DFT results

amorphous SiO₂ film surface with an areal OH density of 4.1/nm², (ethylcyclopentadienyl)(pyrrolyl)ruthenium adsorbed, surface cell area 1.45 nm²; transition-state theory on rev-vdW-DF2//r²SCAN+rVV10 (remark: not checked against measurements; one patch of a glass that a learned potential made; the slab has a lower form); activation energy of non-dissociative desorption at 250 °C (Arrhenius) 1.35 eV; base-10 logarithm of the rate constant for desorption of the intact molecule in s⁻¹ at 150 °C 2.6; base-10 logarithm of the rate constant for desorption of the intact molecule in s⁻¹ at 250 °C 5.7; base-10 logarithm of the rate constant for desorption of the intact molecule in s⁻¹ at 350 °C 7.8; base-10 logarithm of the rate constant for desorption of the intact molecule in s⁻¹ at 450 °C 9.3